First-principles data

| Crystal | Symmetry | System | Method | Net moment [μB/atom] |
|---|---|---|---|---|
| Fe2Ni5 | #12 | +3% biaxial strain in the (001) plane | DFT (PBE) | 1.2 |